{"compound": "gaseous SeH(hmds)⁺", "system": "doublet, cation of: (bis(trimethylsilyl)amido)hydridoselenium", "method": "ωB97X-D3(BJ)", "Se Hirshfeld charge [e]": 0.40, "Hirshfeld charge q of the H atom bonded only to the central Se [e]": 0.09, "q_Hirsh(N(SiMe₃)₂) [e]": 0.51, "Hirshfeld ρs(Se)": 0.48, "Hirshfeld spin density on the terminal H of the central Se atom": 0.01, "Hirshfeld spin population on the bis(trimethylsilyl)amido ligand": 0.51}